CuInSnS4 in Imma by r2SCAN+rVV10 -> volume 20.5 A^3/atom